Simulation summary

r²SCAN+rVV10 run on AgAuS (Cc) finished: volume = 19.7 Å³/atom
r²SCAN+rVV10 run on SnCaS2 (P4/nmm) finished: volume = 23.7 Å³/atom